[revTPSS] K2CdO2 (I4/mmm) (remark: doubtful: it includes the strain energy of another functional's geometry): formation energy = -1.1 eV atom⁻¹
[PBEsol+D3] LiCa2PO (P4/mmm): formation energy = -2.0 eV atom⁻¹
[r²SCAN] In5P2As2Sb (Cm): formation energy = -0.3 eV atom⁻¹
[r²SCAN] LiSnP (P63mc): formation energy = -0.1 eV atom⁻¹
[PET-OMat-S (machine-learned potential)] In3PSb2 (Imm2): formation energy = -0.1 eV atom⁻¹
[HSE06] TaTi2W3 (Amm2): formation energy = 0.0 eV atom⁻¹
[SOGGA11] C6HfSi2V3 (P3m1): formation energy = -0.1 eV atom⁻¹
[PBEsol] B2 MoW (Pm-3m): formation energy = 0.0 eV atom⁻¹
[PBEsol] CN3Zr4 (Pm): formation energy = -1.3 eV atom⁻¹
[vdW-DF-cx] Sb2Te2Se (Immm): formation energy = -0.1 eV atom⁻¹
[MACE-MPA-0 (machine-learned potential)] AlPtZn2 (P4/mmm): formation energy = -0.4 eV atom⁻¹
[PET-OMat-S+D3(BJ) (machine-learned potential)] Cl6HfLi2 (R-3): formation energy = -2.1 eV atom⁻¹
[LDA] K2Na2S3SeZr (Cm): formation energy = -1.3 eV atom⁻¹
[PBEsol] Fe2MnS4 (C2/m) (remark: doubtful: the cells may be in different spin or electronic states, so their differences needn't come from the stated change): formation energy = -0.6 eV atom⁻¹
[HSE06] KLi2P (Fm-3m): formation energy = -0.4 eV atom⁻¹
[RPA@r2SCAN] Sr2CaPbS4 (P2/m): formation energy = -2.1 eV atom⁻¹
[PET-OMat-S (machine-learned potential)] Al3BN3P (Amm2): formation energy = -0.9 eV atom⁻¹
[PET-OMat-S (machine-learned potential)] As3HfHgLa (P2_1/m): formation energy = -0.8 eV atom⁻¹
[MS2] SeTe3Zn4 (P4/mmm) (remark: doubtful: it includes the strain energy of another functional's geometry): formation energy = -0.2 eV atom⁻¹
[optB88-vdW] WMo3N4 (P-3m1): formation energy = -0.7 eV atom⁻¹
[r²SCAN] HgSSeTe2Zn3 (Pm): formation energy = -0.6 eV atom⁻¹
[PBEsol] Al5AsPSb3 (R3m): formation energy = -0.2 eV atom⁻¹
[r2SCAN+D3(BJ)-ATM] GaIn2N7Sc4 (R3m): formation energy = -1.3 eV atom⁻¹
[BEEF-vdW] SrAuIn2Ge (I4mm): formation energy = -0.4 eV atom⁻¹
[r2SCAN+SOC] C2Sc3 (P-3m1): formation energy = -0.7 eV atom⁻¹
[rVV10] AlInTe3 (Cmc2_1): formation energy = -0.3 eV atom⁻¹
[SOGGA11] CsNa2S4Sb (I-42m) (remark: doubtful: it includes the strain energy of another functional's geometry): formation energy = -0.6 eV atom⁻¹
[r2SCAN+D3(BJ)] S7Sn3TeTi (P3m1): formation energy = -0.8 eV atom⁻¹
[HSE06] ZnHfN2 (I41/amd): formation energy = -1.1 eV atom⁻¹
[HSE06] Ba3Mn2O8 (R-3m): formation energy = -2.2 eV atom⁻¹
[r2SCAN+D3(BJ)] NbS4Ta5 (Cmmm): formation energy = -0.8 eV atom⁻¹
[HSE06] Sc4CuAgGa6 (Fmm2): formation energy = -0.6 eV atom⁻¹